hexagonal Hf4InSiC2 (P-6m2, #187) by DFT-r2SCAN → states at Fermi level with spin-orbit coupling 0.34 per eV per atom
Ba3LaBi2O9 (P-3m1) by DFT-r2SCAN → states at Fermi level with spin-orbit coupling 0.13 per eV per atom